HSE06 run on Rb2Na4MgSc4HfO12 in Pmma finished: net magnetization = 0.00 μB per atom
r²SCAN run on ScZr2VN4 in I4/mmm finished: net magnetization = 0.00 μB per atom
r2SCAN+rVV10 run on ZnAu3O4 in R-3m finished: net magnetization = 0.00 μB per atom
r2SCAN+rVV10 run on CsAg2VO4 in I-42m finished: net magnetization = 0.00 μB per atom
HSE06+D3 run on CuBr in P6222 finished: net magnetization = 0.00 μB per atom
r²SCAN run on AgScZrTiTe6 in P312 finished: net magnetization = 0.00 μB per atom
r²SCAN run on MgZnSnO4 in Imma finished: net magnetization = 0.00 μB per atom
r²SCAN run on Nb4O9(O2) in P1 finished: net magnetization = 0.00 μB per atom
r²SCAN run on BeAl2SnN4 in Pc finished: net magnetization = 0.00 μB per atom
r²SCAN run on K7CuSi8 in Pa-3 finished: net magnetization = 0.00 μB per atom
r²SCAN run on FeCo2B3 in Pnma (remark: the magnetic order is undecided) finished: net magnetization = 0.20 μB per atom
r²SCAN run on NaHg2InS4 in I-42m finished: net magnetization = 0.00 μB per atom
r²SCAN run on Ba5W4O15 in P-3m1 (remark: the magnetic order is undecided) finished: net magnetization = 0.01 μB per atom
r²SCAN run on Li3HgZn2In3S9 in Cm finished: net magnetization = 0.00 μB per atom
r2SCAN+rVV10 run on Rb3Mg2BrCl6 in I4/mmm finished: net magnetization = 0.00 μB per atom
r²SCAN run on ordered ZrVGe0.75Si0.25 in Pmmn finished: net magnetization = 0.00 μB per atom
r²SCAN run on Cs3ErAs2 in Ibam (remark: 4f moments left out) finished: net magnetization = 0.00 μB per atom
r²SCAN run on Zn2Ge3Ta2O13 in P-1 finished: net magnetization = 0.00 μB per atom
r²SCAN run on Cu4Ga3IrTe8 in P-4 finished: net magnetization = 0.00 μB per atom
r²SCAN run on Y4Sb3O in C2/m finished: net magnetization = 0.00 μB per atom
r²SCAN run on ordered Mg2Ta0.5Nb0.5N3 in C2 finished: net magnetization = 0.00 μB per atom
r²SCAN run on Li10Sr5Ge4SiO20 in P1 finished: net magnetization = 0.00 μB per atom
r2SCAN+rVV10 run on antifluorite Na2Te finished: net magnetization = 0.00 μB per atom
r2SCAN+rVV10 run on Na2SbOF5 in Pca21 finished: net magnetization = 0.00 μB per atom
r2SCAN+U run on LiSr8Cu3(AsO4)7(ClO4) in P1 finished: net magnetization = 0.00 μB per atom
r²SCAN run on Sn2NbVB4O6N4 in P312 finished: net magnetization = 0.00 μB per atom
r²SCAN run on Co2GeO6 in P42/mnm finished: net magnetization = 0.22 μB per atom
r2SCAN+U run on Mg6Cr5VO24 in P21/m (remark: the magnetic order is undecided) finished: net magnetization = 0.03 μB per atom
r2SCAN+rVV10 run on MnIn23As8Se23Br in Cm (remark: the magnetic order is undecided) finished: net magnetization = 0.00 μB per atom
r²SCAN run on Cs2Zr7Ta2C6Bi4 in P-1 finished: net magnetization = 0.00 μB per atom
r²SCAN run on ScZr2Pt2 in I4/mmm finished: net magnetization = 0.00 μB per atom
r²SCAN run on SrLa3Cr2Ru2O12 in Pmc21 finished: net magnetization = 0.15 μB per atom